First-principles data

- LaAg3Al2 intermetallic (space group P6/mmm), Si_Al, site fraction 1/12: HSE06 substitution energy 0.5 eV
- zeta′-SnAu5, vanadium dopant on a tin site, site fraction 1/4: SOGGA11 (remark: doubtful: it includes the strain energy of another functional's geometry) substitution energy 0.6 eV
- HfTiGe (hafnium titanium germanide) (space group P4/nmm), Nb_Hf, site fraction 1/8: PBEsol substitution energy 0.5 eV
- La3Pt8Ni (space group R-3m), Y substituting for La (20-fold site), 1 in 12: r2SCAN substitution energy 0.5 eV